Calculated properties

Q: What does DFT (r2SCAN) give for LiTiOF in Pc, #7?
A: The ΔH_f is -2.56 eV atom⁻¹.

Q: What does r²SCAN+U give for cupric selenite in Pbca, #61 (temperature: 300)?
A: The Γ_4ph/Γ_total of heat-carrying phonons at room temperature (r2SCAN+U, BTE) is 8.0 % and the r2SCAN+U BTE phonon MFP at 50% thermal conductivity accumulation at room temperature is 32.3 nm.

Task: estimate the DFT (r2SCAN) result for Li2Cu5Zn5 in Pmm2, #25.
Answer: mean atomic volume 12.4 Å³ per atom

Task: estimate the r²SCAN+rVV10 result for SbAsSe3 in C2.
Answer: theoretical density 5.19 g/cc, ΔE vs. competing phases 24 meV per atom and cohesion energy 2.98 eV atom⁻¹

Q: What does MPB, on r²SCAN with the gap of HSE06 give for zirconium disulphide in P-3m1, #164?
A: The smallest distance between the centers of two waveguides for 1550 nm light is 1158 nm.

Q: What does r²SCAN+rVV10 give for HgCd2BeTe4 in P-4m2, #115?
A: The ΔH_f is -0.36 eV atom⁻¹.

Task: estimate the DFT (r2SCAN) result for CaTa2N4 in C2/m, #12.
Answer: net spin moment 0.00 μB per atom

Task: estimate the r²SCAN, Reuss's bound at 300 K result for AlB2-type gadolinium diboride.
Answer: r2SCAN-calculated K_Reuss at room temperature 146.4 GPa

Task: estimate the DFT (r2SCAN) result for the (001) surface plane of BaPd2O3 in Cmmm, #65.
Answer: workfunction 2.25 eV

Q: What does DFT (r2SCAN) give for LiAlSiS4 in I-4, #82?
A: The mean atomic volume is 21.3 Å³ per atom.

Task: estimate the DFT (r2SCAN) result for CdGaAsS in Pmm2.
Answer: mean atomic volume 24.0 Å³ per atom

Q: What does hybrid DFT (HSE06) give for GaAlI4 in P2_12_12_1, #19?
A: The calculated lowest direct bandgap is 4.04 eV.